surface reaction CCH2OH_ads → CCHOH_ads + H_ads on single-crystal Ir(111) by r2SCAN+rVV10//rev-vdW-DF2 (remark: not checked against measurements) => reaction energy (each species adsorbed separately) -0.35 eV
amorphous HfO2 surface with 6.7 OH groups per nm², band of the O-H stretch of OH bonded to Hf (one mode per cell), 1.2 nm² cell by r2SCAN+rVV10 (remark: not checked against measurements; one small patch, and a learned potential made the glass) => infrared intensity (per cell, field normal to the surface) 5.1 km/mol